DFT results

Formula & Space group & Case & Theory & Result \\
\hline
orthorhombic AgMo$_{6}$ & Fmmm, #69 & (100) facet, 7.8 Å film & r2SCAN & mean distance to the closest neighbouring atom 2.539 Å; film thickness t from the outermost nuclear positions 6.659 Å; closest atom–atom distance 2.443 Å \\
Sr2Cu & I4/mcm & (100) surface, 11.4 Å film & r2SCAN & mean distance to the closest neighbouring atom 3.064 Å; film thickness t from the outermost nuclear positions 10.22 Å; closest atom–atom distance 3.035 Å \\
MnZrGe & - & slab cut parallel to the (001) plane, about 14 Å thick (on the ordered crystal's own axes), with Ti for the outermost Zr & PBEsol & mean distance to the closest neighbouring atom 2.498 Å; height difference Δz between the highest and lowest atoms 9.824 Å; first-neighbor distance from a substitutional site to the film's host atoms 2.479 Å \\
orthorhombic CuZr$_{2}$Ge$_{4}$ & Cmcm, #63 & (001) facet, 3.8 Å film & PBEsol & mean distance to the closest neighbouring atom 2.516 Å; film thickness t from the outermost nuclear positions 2.566 Å; closest atom–atom distance 2.291 Å \\
tetragonal Cu$_{2}$CeSi$_{2}$ & I4/mmm, #139 & (100) facet, 4.0 Å film & r2SCAN & mean distance to the closest neighbouring atom 2.472 Å; film thickness t from the outermost nuclear positions 2.079 Å; closest atom–atom distance 2.348 Å \\
PbHfO3 & P21/m & (010) surface, 6.9 Å film & HSE06 & mean distance to the closest neighbouring atom 2.076 Å; film thickness t from the outermost nuclear positions 5.621 Å; closest atom–atom distance 1.952 Å \\
tetragonal In$_{6}$La & P4/nbm, #125 & (101) facet, 7.8 Å film & r2SCAN & mean distance to the closest neighbouring atom 3.034 Å; film thickness t from the outermost nuclear positions 7.545 Å; closest atom–atom distance 2.894 Å \\
hexagonal ordered ScSe$_{0.5}$S$_{0.5}$ & P6$_{3}$/mmc, #194 & (11$\bar{2}$0) facet, 3.7 Å film & r2SCAN & mean distance to the closest neighbouring atom 2.523 Å; film thickness t from the outermost nuclear positions 2.705 Å; closest atom–atom distance 2.486 Å \\
monoclinic Ag$_{2}$BaSiSe$_{2}$Te$_{2}$ & C2, #5 & (100) facet, 7.3 Å film & HSE06 & mean distance to the closest neighbouring atom 2.566 Å; film thickness t from the outermost nuclear positions 7.170 Å; closest atom–atom distance 2.265 Å \\
monoclinic Ga$_{4}$InNAs$_{4}$ & Cm, #8 & (010) facet, 5.9 Å film & r2SCAN & mean distance to the closest neighbouring atom 2.249 Å; film thickness t from the outermost nuclear positions 4.689 Å; closest atom–atom distance 1.875 Å \\
Hf2ZrTaS8 & C2/m & sheet, 2 layers & r2SCAN+D3(BJ) & mean distance to the closest neighbouring atom 2.499 Å; height difference Δz between the highest and lowest atoms 8.852 Å; average interlayer distance d 5.894 Å \\
CaScSe2 & - & (100) film, about 8 Å thick ({110} on the underlying cubic axes), with Ba for the outermost Ca & PBEsol & mean distance to the closest neighbouring atom 2.722 Å; height difference Δz between the highest and lowest atoms 6.725 Å; first-neighbor distance from a substitutional site to the film's host atoms 3.038 Å \\
trigonal ordered Cd$_{0.25}$Hg$_{0.5}$Zn$_{0.25}$S & P3m1, #156 & (11$\bar{2}$0) facet, 6.1 Å film & HSE06 & mean distance to the closest neighbouring atom 2.412 Å; film thickness t from the outermost nuclear positions 4.518 Å; closest atom–atom distance 2.268 Å \\
ScFe4P2 & P42/mnm & (001) surface, 3.5 Å film & PBEsol & mean distance to the closest neighbouring atom 2.361 Å; film thickness t from the outermost nuclear positions 2.061 Å; closest atom–atom distance 2.310 Å \\
monoclinic Ca$_{2}$Ta$_{2}$O$_{7}$ (calcium pyrotantalate) & C2/m, #12 & (110) facet, 16.3 Å film & HSE06 & mean distance to the closest neighbouring atom 1.931 Å; film thickness t from the outermost nuclear positions 15.36 Å; closest atom–atom distance 1.823 Å \\
RuRh2Co & R-3m & (11-20) surface, 5.3 Å film & PBEsol & mean distance to the closest neighbouring atom 2.464 Å; film thickness t from the outermost nuclear positions 3.818 Å; closest atom–atom distance 2.360 Å \\
trigonal ordered W$_{0.5}$Mo$_{0.5}$Ru$_{3}$ & P$\bar{3}$m1, #164 & (0001) facet, 8.6 Å film & r2SCAN & mean distance to the closest neighbouring atom 2.547 Å; film thickness t from the outermost nuclear positions 6.393 Å; closest atom–atom distance 2.528 Å \\
monoclinic In$_{2}$ScYN$_{4}$ & P2$_{1}$/m, #11 & (010) facet, 6.6 Å film & HSE06 & mean distance to the closest neighbouring atom 2.128 Å; film thickness t from the outermost nuclear positions 5.255 Å; closest atom–atom distance 2.026 Å \\
tetragonal B$_{3}$N$_{2}$P & I$\bar{4}$m2, #119 & (100) facet, 8.3 Å film & r2SCAN & mean distance to the closest neighbouring atom 1.603 Å; film thickness t from the outermost nuclear positions 7.599 Å; closest atom–atom distance 1.502 Å \\
rhombohedral Mo$_{3}$Ta$_{4}$ & R$\bar{3}$m, #166 & (0001) facet, 6.5 Å film & r2SCAN & mean distance to the closest neighbouring atom 2.662 Å; film thickness t from the outermost nuclear positions 5.099 Å; closest atom–atom distance 2.550 Å \\
μ-phase Ni$_{7}$Ta$_{6}$ & - & (10$\bar{1}$1) facet, 4.1 Å film & r2SCAN & mean distance to the closest neighbouring atom 2.446 Å; film thickness t from the outermost nuclear positions 3.272 Å; closest atom–atom distance 2.379 Å \\
Ti3V & - & (110) film, about 11 Å thick, with Zr for the outermost Ti & PBEsol & mean distance to the closest neighbouring atom 2.636 Å; height difference Δz between the highest and lowest atoms 9.732 Å; first-neighbor distance from a substitutional site to the film's host atoms 2.724 Å \\
monoclinic InAuTe$_{2}$ & P2$_{1}$, #4 & (100) facet, 13.7 Å film & PBEsol & mean distance to the closest neighbouring atom 2.664 Å; film thickness t from the outermost nuclear positions 10.79 Å; closest atom–atom distance 2.593 Å \\
Ba2ZnAl2 & Immm & (010) surface, 6.8 Å film & PBEsol & mean distance to the closest neighbouring atom 2.826 Å; film thickness t from the outermost nuclear positions 5.178 Å; closest atom–atom distance 2.544 Å \\
triclinic RbSb$_{2}$Se$_{4}$ & P$\bar{1}$, #2 & (110) facet, 10.6 Å film & HSE06 & mean distance to the closest neighbouring atom 2.655 Å; film thickness t from the outermost nuclear positions 9.988 Å; closest atom–atom distance 2.371 Å \\
Cs5CuSb2 & R-3m & (11-20) surface, 12.7 Å film & HSE06 & mean distance to the closest neighbouring atom 3.278 Å; film thickness t from the outermost nuclear positions 10.91 Å; closest atom–atom distance 2.521 Å \\
orthorhombic Al$_{5}$Ir$_{6}$Zr & Cmmm, #65 & (010) facet, 12.5 Å film & r2SCAN & mean distance to the closest neighbouring atom 2.597 Å; film thickness t from the outermost nuclear positions 10.78 Å; closest atom–atom distance 2.559 Å \\
monoclinic ordered In$_{0.4}$Ga$_{0.4}$Al$_{0.2}$N & C2, #5 & (100) facet, 3.7 Å film & r2SCAN & mean distance to the closest neighbouring atom 1.876 Å; film thickness t from the outermost nuclear positions 3.235 Å; closest atom–atom distance 1.676 Å \\
Cs2CeCl6 & Fm-3m & (111) surface, 12.2 Å film & HSE06 & mean distance to the closest neighbouring atom 2.854 Å; film thickness t from the outermost nuclear positions 9.224 Å; closest atom–atom distance 2.595 Å \\
Mg4Rh2Ag3 & P-3m1 & (10-10) surface, 3.8 Å film & r2SCAN & mean distance to the closest neighbouring atom 2.594 Å; film thickness t from the outermost nuclear positions 3.395 Å; closest atom–atom distance 2.525 Å \\
orthorhombic Mo$_{4}$W$_{2}$Nb & Fmmm, #69 & (100) facet, 6.3 Å film & r2SCAN & mean distance to the closest neighbouring atom 2.560 Å; film thickness t from the outermost nuclear positions 4.838 Å; closest atom–atom distance 2.496 Å \\
TiNb7 & I4/mmm & (100) surface, 4.6 Å film & r2SCAN & mean distance to the closest neighbouring atom 2.661 Å; film thickness t from the outermost nuclear positions 2.208 Å; closest atom–atom distance 2.639 Å \\